First-principles data

* hydrogen-terminated Si0.5Ge0.5 (100)-(2×1) with singly capped dimer atoms, modified by adding 3.3 × 10¹⁴ cm⁻² of HF, recoil ejection of SiHF from the surface, kick along the outward normal to the group SiHF as a whole, which has 2 Si-Ge bonds to the surface and whose Si lies 3.13 Å below the highest atom, 1.22 nm² cell at 0 K: r2SCAN molecular dynamics (remark: not checked against measurements) estimated outward kinetic energy of the ejected SiHF after a recoil of 5.479 eV 0.10 eV, estimated outward kinetic energy of the ejected SiHF after a recoil of 6.114 eV 1.06 eV